compound; theory; remark; Pd interstitial(cy) energy relative to the Pd ground-state configuration there [eV]
Pd diffusion along the Σ5 (310)[001] symmetric tilt grain boundary in fcc Au; DFT (r2SCAN); "this method missed its lab check; may depend on the cell's width"; 0.72